Simulation summary

According to HSE06, Hf2Zr2RuRh3 (Pm) (Amm2 order with 20% unlike pairs) (remark: doubtful: it includes the strain energy of another functional's geometry) has an energy per atom referenced to the Amm2-ordered phase with 40% unlike pairs of 34.21 meV per atom.